Task: estimate the r²SCAN+rVV10 result for the (2-1-13) surface of Rh2Si3Te3 (R-3).
Answer: surface energy per unit area 1.11 J m⁻²

Task: estimate the r2SCAN meta-GGA result for the (001) MnRhB2 surface (P21/c, #14).
Answer: surface energy per unit area 1.71 J m⁻²

Task: estimate the r²SCAN+rVV10 result for the (0001) CsTh2AsP2 surface (P-3m1, #164) (different surface termination) (remark: may be polar).
Answer: surface energy per unit area 0.95 J m⁻²

Task: estimate the r²SCAN+rVV10 result for the (111) Cs2TeO4 surface (Pnma, #62).
Answer: surface energy per unit area 0.34 J m⁻²